Calculated properties

hexagonal NbSi2, (0001) face, 8.8-Å-thick slab / vdW-DF-C09 / E_vac − EF: 3.95 eV [experimental value: NbSi2 (P6222): work function = 4.18 eV (298 K)]
YF3 in Pnma, (010) face, 6.9-Å-thick slab / SCAN (remark: doubtful: it includes the strain energy of another functional's geometry) / γ_surf: 0.58 J/m²
In in Im-3m, (111) surface, 10.7 Å film / DFT-PBEsol / mean nearest-neighbour (NN) spacing: 3.081 Å / film thickness t from the outermost nuclear positions: 8.938 Å / min. internuclear distance: 2.936 Å
In2PAs in R3m, Ge substituting for In (next to 1 As and 3 P), 1 in 14 / DFT-PBE / unit-cell parameter a: 4.288 Å / c lattice constant: 21.02 Å / mean distance between the dopant and its 4 nearest neighbours: 2.490 Å / ΔV_atom/V_atom: -0.787 %
TiMoS2Se2 in P-6m2, substitutional bromine impurity at the sulfur site, on 1 of 8 sublattice sites / DFT-PBEsol / DOS within ~0.4 eV of EF: 0.397 states/eV per atom
Ni3Sn4 in C2/m, (110) face, 7.7-Å-thick slab / DFT (r2SCAN) (remark: doubtful: it includes the strain energy of another functional's geometry) / γ_surf: 1.18 J/m²
CuGaW2O8 in P2, neutral copper antisite on the tungsten site (6-fold site), 24-site supercell, all Δμ = 0 relative to the elemental phases / DFT (r2SCAN) (remark: doubtful: it includes the strain energy of another functional's geometry) / formation energy E_f: 7.54 eV
TaWS2Se2 in P-6m2 / PBE+D3(BJ) / cell volume per atom: 19.3 Å³ per atom
Si5C3Ge2 in Cm, substitutional gallium impurity at the silicon site (site 5 of 5), Ga doping level: 10% / DFT-PBEsol / DOS within ~0.4 eV of EF: 0.143 states/eV per atom
spinel CdCr2Se4 in Fd-3m, neutral interstitial selenium, 28-site supercell, all Δμ = 0 relative to the elemental phases / DFT (LDA) (remark: doubtful: it includes the strain energy of another functional's geometry) / formation energy E_f: 1.52 eV
WSeTe, substitutional niobium impurity at the tungsten site in a sheet, Nb doping level: 14.3% / DFT-PBE (remark: doubtful) / E_vac − EF: 4.67 eV
LiAuSn2 in P-3m1, (10-10) face, 15.0-Å-thick slab / DFT (LDA) / DOS within ~0.2 eV of EF: 0.444 states/eV per atom